Computed values

a-GaZnO (Ga:Zn = 1:2), O atom (bonded to 3 Ga; 2.83 Å from the defect) at an O vacancy with one H 4.0 Å away (charge -1; as H on metal; the missing O was bonded to 1 Ga and 2 Zn; the metals nearest to the vacant site are Zn at 1.4 Å, Zn at 1.7 Å, Ga at 2.1 Å, Ga at 3.1 Å and Zn at 3.2 Å) | r2SCAN (remark: not checked against measurements; a learned potential made the glass; metals trap two of the electrons, and in HSE06 such forms are almost never as stable as charge +1; without the cell's charged background, about 0.2 eV higher per unit of positive charge; with the core hole its sign may differ) | O 1s binding energy shift without final-state effects, relative to the O average in the defect-free film: 0.14 eV | O 1s binding energy shift without final-state effects, relative to the same atom in the absence of the defect: -0.01 eV
a-GaZnO (Ga:Zn = 2:1), O vacancy (charge 0) | r2SCAN (remark: not checked against measurements; a learned potential made the glass; with the core hole its sign may differ; some sites include a lasting rearrangement of the glass) | site-averaged initial-state chemical shift of the O 1s binding energy (mean for neighbouring O atoms up to 4 Å from the defect, relative to their own defect-free values, 32 defect sites): -0.03 eV | initial-state O 1s BE shift (avg. over O within 4 Å of the defect vs. same atoms without it, min. of 32 sites): -0.34 eV | maximum over 32 defect sites of the mean initial-state O 1s core-level binding-energy shift of O atoms within 4 Å of the defect, relative to the same atoms without the defect: 0.16 eV | 1σ dispersion of the initial-state O 1s binding energy shift among 32 sites, averaged per site over O within 4 Å of the defect, relative to the same atoms without the defect: 0.11 eV